First-principles data

Task: estimate the GLLB-SC result for Ca2AsI (space group R-3m, #166).
Answer: calculated GLLB-SC direct–fundamental gap difference 0.33 eV

Task: estimate the GLLB-SC result for LiCdZnInTe4 (space group I-4, #82).
Answer: calculated GLLB-SC direct–fundamental gap difference 0.00 eV

Q: What does GLLB-SC give for trirutile-type Bi2MgO6?
A: The calculated GLLB-SC direct–fundamental gap difference is 0.00 eV.

Q: What does GLLB-SC give for LiGaSe2 (space group Pna21)?
A: The calculated GLLB-SC direct–fundamental gap difference is 0.00 eV.

Q: What does GLLB-SC give for Ti3Pt4Sb4 (space group I-42m, #121)?
A: The calculated GLLB-SC direct–fundamental gap difference is 0.27 eV.